First-principles data

r2SCAN+rVV10 gives initially adsorbate-free p(2×2) buckled-dimer Si₀.₅Ge₀.₅(100), bearing 13.1 adsorbed Br atoms per nm² (in-plane supercell area: 1.23 nm2) (remark: a rebuilt layer, which a real surface needn't reach; from a provisional projection; one random arrangement of the alloy) a mean ICOHP of the intact back bonds to Ge, Si before the modification (surface Ge bonded to 1 Br of the added atoms) of -4.65 eV and a mean ICOHP of the intact back bonds to Ge, Si after the modification (surface Ge bonded to 1 Br of the added atoms) of -4.71 eV.